First-principles data

With DFT-r2SCAN, we obtain for rutile GeO2 (P42/mnm) doped with Sn on 6.25% of the Ge sites (2.2×10²¹ cm⁻³) (periodic array of neutral dopants, at the undoped r2SCAN lattice, no spin-orbit coupling) (remark: the same calculation in HSE06 missed its lab check) a calculated Eg(doped) − Eg(undoped), taken between host-like band edges of 0.145 eV.
With LAK on r²SCAN geometries, we obtain for Be-doped SiGe (F-43m, 3.7×10²⁰ cm⁻³, 1.56% of Ge sites substituted) (ordered alloy, periodic array of neutral dopants, at the undoped r2SCAN lattice, no spin-orbit coupling) (remark: the same calculation in HSE06 missed its lab check) a calculated Eg(doped) − Eg(undoped), taken between host-like band edges of -0.074 eV.
With TASK on r²SCAN geometries, we obtain for heavily In-doped GaN (P6₃mc) at a doping level of 6.1×10²⁰ cm⁻³ (1.39% of Ga replaced) (periodic array of neutral dopants, at the undoped r2SCAN lattice, no spin-orbit coupling) (remark: the same calculation in HSE06 missed its lab check) a calculated Eg(doped) − Eg(undoped), taken between host-like band edges of -0.027 eV.
Calculations on 1.3×10²¹ cm⁻³ Mn-doped SiC (polytype 4H, P63mc, Si-site dopant fraction 2.78%) (periodic array of neutral dopants, site beside 4 C (quasi-cubic), at the undoped r2SCAN lattice, site symmetry 3m, no spin-orbit coupling) with TASK on r²SCAN geometries (remark: not checked against measurements; another form is close in energy, and other methods may prefer it) yield a calculated Eg(doped) − Eg(undoped), taken between host-like band edges of 0.138 eV.
With DFT-r2SCAN, we obtain for Si3Ge (P-4m2) with Al on 0.521% of the Si sites (1.9×10²⁰ cm⁻³) (ordered alloy, periodic array of neutral dopants, site beside 2 Si and 2 Ge, at the undoped r2SCAN lattice, site symmetry mm2, no spin-orbit coupling) (remark: the same calculation in HSE06 missed its lab check; another form is close in energy, and other methods may prefer it) a calculated Eg(doped) − Eg(undoped), taken between host-like band edges of -0.029 eV.
With DFT-r2SCAN, we obtain for wz-CdSe (P6_3mc) with 1.39% Cl substitution on the Se sublattice, 2.4×10²⁰ cm⁻³ (periodic array of neutral dopants, at the undoped r2SCAN+rVV10 lattice, no spin-orbit coupling) (remark: the same calculation in HSE06 missed its lab check) a calculated Eg(doped) − Eg(undoped), taken between host-like band edges of -0.013 eV.
Calculations on cubic SiC (3C, F-43m) with 3.12% of the carbon atoms replaced by oxygen (1.5×10²¹ cm⁻³) (periodic array of neutral dopants, at the undoped r2SCAN lattice, site symmetry 3m, no spin-orbit coupling) with DFT-r2SCAN (remark: the same calculation in HSE06 missed its lab check; another form is close in energy, and other methods may prefer it) yield a calculated Eg(doped) − Eg(undoped), taken between host-like band edges of 0.007 eV.
Calculations on rutile GeO2 (P42/mnm) doped with Ta on 4.17% of the Ge sites (1.5×10²¹ cm⁻³) (periodic array of neutral dopants, at the undoped r2SCAN lattice, no spin-orbit coupling) with DFT-r2SCAN (remark: the same calculation in HSE06 missed its lab check; dopant states pin the Fermi level, so the carrier count is an estimate) yield a calculated Eg(doped) − Eg(undoped), taken between host-like band edges of 0.212 eV.
With TASK on r²SCAN geometries, we obtain for wz-CdSe (P6_3mc) with 2.78% I substitution on the Se sublattice, 4.9×10²⁰ cm⁻³ (periodic array of neutral dopants, at the undoped r2SCAN+rVV10 lattice, no spin-orbit coupling) (remark: the same calculation in HSE06 missed its lab check) a calculated Eg(doped) − Eg(undoped), taken between host-like band edges of -0.020 eV.
With HSE06 on r²SCAN geometries, we obtain for wurtzite CdS (P63mc) with Al on 6.25% of the Cd sites (1.2×10²¹ cm⁻³) (periodic array of neutral dopants, at the undoped r2SCAN+rVV10 lattice, no spin-orbit coupling) (remark: this method missed its lab check) a calculated Eg(doped) − Eg(undoped), taken between host-like band edges of -0.195 eV.
Calculations on γ-InSe (R3m) with 3.12 % of the In atoms substituted by Si, i.e. 5.3×10²⁰ Si per cm³ (bulk layered crystal, periodic array of neutral dopants, site beside 3 Se and 1 In (in its layer's upper half, along z), at the undoped r2SCAN+rVV10 lattice, site symmetry 3m, no spin-orbit coupling) with LAK on r²SCAN+rVV10 geometries (remark: the same calculation in HSE06 missed its lab check; another form is close in energy, and other methods may prefer it) yield a calculated Eg(doped) − Eg(undoped), taken between host-like band edges of -0.055 eV.
With TASK on r²SCAN+rVV10 geometries, we obtain for hexagonal MoS2 (2H, P63/mmc) with 6.25% O occupancy of the S site (2.3×10²¹ O atoms/cm³) (bulk layered crystal, periodic array of neutral dopants, at the undoped r2SCAN+rVV10 lattice, no spin-orbit coupling) (remark: the same calculation in HSE06 missed its lab check; other states lie between the host-like edges; the band edge that is followed isn't the host's outermost in this method) a calculated Eg(doped) − Eg(undoped), taken between host-like band edges of -0.001 eV.
With DFT-r2SCAN, we obtain for R3m-structured InGaZnO4 with 4.9×10²⁰ Ti atoms per cubic centimeter in place of 4% of its Zn atoms (crystal with Ga and Zn in separate layers, periodic array of neutral dopants, at the undoped r2SCAN lattice, no spin-orbit coupling) (remark: the same calculation in HSE06 missed its lab check) a calculated Eg(doped) − Eg(undoped), taken between host-like band edges of 0.001 eV.
Calculations on P-4m2 Si3Ge with 3.8×10²⁰ As atoms/cm³ occupying 1.04% of the Si positions (ordered alloy, periodic array of neutral dopants, site beside 2 Si and 2 Ge, at the undoped r2SCAN lattice, site symmetry mm2, no spin-orbit coupling) with TASK on r²SCAN geometries (remark: the same calculation in HSE06 missed its lab check; another form is close in energy, and other methods may prefer it) yield a calculated Eg(doped) − Eg(undoped), taken between host-like band edges of -0.016 eV.
With LAK on r²SCAN geometries, we obtain for α-Ga2O3 (R-3c) with Si on 6.25% of the Ga sites (2.6×10²¹ cm⁻³) (periodic array of neutral dopants, at the undoped r2SCAN lattice, no spin-orbit coupling) (remark: the same calculation in HSE06 missed its lab check) a calculated Eg(doped) − Eg(undoped), taken between host-like band edges of -0.137 eV.
Calculations on CdTe (F-43m) with Br on 1.56% of the Te sites (2.3×10²⁰ cm⁻³) (periodic array of neutral dopants, at the undoped r2SCAN+rVV10 lattice, no spin-orbit coupling) with DFT-r2SCAN (remark: the same calculation in HSE06 missed its lab check) yield a calculated Eg(doped) − Eg(undoped), taken between host-like band edges of -0.037 eV.